DFT results

Formula & Symmetry & Theory & Remark & Formation energy from the elements [eV per atom] \\
\hline
Rb2AgNbO4 & I-42m & GGA-PBEsol & - & -1.78 \\
Mg4GeSn & R-3m & GGA-PBEsol & - & -0.24 \\
monoclinic La₄Ge₂Br₃Cl & Cm & HSE06+D3(BJ) & doubtful: it includes the strain energy of another functional's geometry & -1.84 \\
LaAs2 & P21/m & HSE06 hybrid DFT & - & -1.12 \\
ScBa2TaO6 & Amm2 & DFT-LDA & doubtful: it includes the strain energy of another functional's geometry & -3.66 \\
trigonal RuPt & P3̄m1 & RPA@r2SCAN & - & -0.02 \\
Si2SeO3 & C2 & GGA-PBEsol & - & -2.17 \\
hexagonal BaSrZr₂O₆ & P6̄m2 & GGA-PBEsol & - & -3.28 \\